Simulation summary

| formula | system | functional | remark | lattice constant a [Å] | lattice constant b [Å] | lattice constant c [Å] | volume per formula unit [Å³] | largest deviation of a cell angle from 90° [degrees] |
|---|---|---|---|---|---|---|---|---|
| anatase TiO2 supercell of 12 formula units containing 4 Ta substituted for Ti and 1 Ti vacancy | most stable configuration found, fully relaxed cell, P1 symmetry, ideal anatase axes with a ≤ b | r2SCAN+rVV10 | not checked against measurements | 3.836 | 3.853 | 9.504 | 35.12 | 0.2 |